Computed values

formula  system  functional  E(ε) − E(0) [meV per atom]  average of the two in-plane principal stresses (tension taken as positive) [GPa]
zinc blende ZnSe  biaxial ε_∥ = +1%, (001) plane  AM05  1.007  0.673